trigonal Al5GaP5Sb (P3m1, trigonal) by GFN1-xTB (tight binding) -> wavenumber of the lowest-lying optical phonon at the Brillouin zone centre (negative if imaginary) 25.77 1/cm
rhombohedral KLaSeTe (R3m, rhombohedral) by TPSS -> electron effective mass 0.64 m0
MoAu3Te4 (P-43m) by DFT (LDA) -> average DOS within approximately ±0.2 eV of the Fermi level 0.891 states/eV per atom, spin polarization around the Fermi energy 18.87 %, maximum local spin moment 0.348 μ_B
trigonal CaIn2Li2Y (P-3m1, trigonal) by DFT-PBEsol -> wavenumber of the lowest-lying optical phonon at the Brillouin zone centre (negative if imaginary) 77.05 1/cm